DFT results

Ni₃Ag₃Sn₂ (P4mm, tetragonal) / DFT (PBEsol) / N(E) within ~0.2 eV of E_F 0.579 states/eV per atom
Heusler MnFe₂Al, under uniaxial strain of +2.4% in the [110] direction / DFT (PBEsol) (remark: not the ground state; doubtful) / N(E) within ~0.2 eV of E_F 0.480 states/eV per atom / spin polarization near E_F 82.56 %
FePt2Li (P4/mmm), on the lattice of FePt2Ni / rSCAN / N(E) within ~0.2 eV of E_F 0.580 states/eV per atom / average Fermi velocity 4.702 10⁵ m/s / spin polarization near E_F -47.49 % / largest local spin magnetic moment μ_spin 3.330 μB
GeBiSbTe₄ (R3m, rhombohedral), under biaxial strain of +0.8% in the (0001) plane / rev-vdW-DF2 / N(E) within ~0.2 eV of E_F 0.174 states/eV per atom
Cu₃Al₅ (Pmm2, orthorhombic), under uniaxial strain of -0.75% in the [001] direction / PBE+D3(BJ) / N(E) within ~0.2 eV of E_F 0.334 states/eV per atom
ordered Ta₀.₂₅Nb₀.₇₅N (C2/m, monoclinic) / DFT (PBE) / N(E) within ~0.2 eV of E_F 0.386 states/eV per atom
Hf4InAlC2 (P-6m2) / DFT (PBE) / N(E) within ~0.2 eV of E_F 0.272 states/eV per atom
CdCu₃O₄ (P3m1, trigonal) / DFT (PBEsol) / N(E) within ~0.2 eV of E_F 0.997 states/eV per atom
SnGe7 (R3m) / DFT (PBEsol) / N(E) within ~0.2 eV of E_F 0.054 states/eV per atom
IrPt2NiSi4 (Pm) / r2SCAN meta-GGA / N(E) within ~0.2 eV of E_F 0.234 states/eV per atom
In2NAs (R3m) / DFT (PBE) / N(E) within ~0.2 eV of E_F 0.196 states/eV per atom / average Fermi velocity 3.624 10⁵ m/s
VC (P-6m2, hexagonal), under biaxial strain of +1% in the (0001) plane / DFT-LDA / N(E) within ~0.2 eV of E_F 1.128 states/eV per atom / average Fermi velocity 2.463 10⁵ m/s / largest local spin magnetic moment μ_spin 0.000 μB / strain energy 3.042 meV/atom / average in-plane normal stress (+ tensile, − compressive) 5.654 GPa